RPBE gives P segregated at the Σ9 (221)[1-10] symmetric tilt grain boundary in fcc Cu (1 solute atom per 0.77 nm²) (remark: the same calculation in r2SCAN missed its lab check) a segregation energy at the most stable site, relative to a substitutional site in bulk Cu (negative = favorable segregation) of -0.51 eV.